First-principles data

r-TiAl₂, T = 300 K by r²SCAN → cutoff frequency for 50% of the phonon heat transport 168 1/cm, cutoff frequency for 90% of the phonon heat transport 278 1/cm
TlH2PO3 (Pna21), electrons by r2SCAN + SOC → thermopower S with 1e+18 carriers/cm³ at 900 K -621 uV/K, thermopower S with 1e+19 carriers/cm³ at 900 K -424 uV/K, thermopower S with 1e+20 carriers/cm³ at 900 K -232 uV/K, thermopower S with 1e+21 carriers/cm³ at 900 K -77 uV/K